Simulation summary

Within HSE06, the La_Hf–H_i complex in HfSiO4 [I41/amd, No. 141] (charge +2, spin 1, about C1 symmetry, nucleus: H with 1 O at 0.99 Å and 1 La at 2.65 Å, part of the defect, 6.68 Å from the atom with the most spin) (remark: the defect's images may have set the spin's place) is found to have a principal ¹H hyperfine value (smallest in size) of -0.17 MHz, a principal ¹H hyperfine value (middle in size) of -0.22 MHz and a principal ¹H hyperfine value (largest in size) of 0.31 MHz.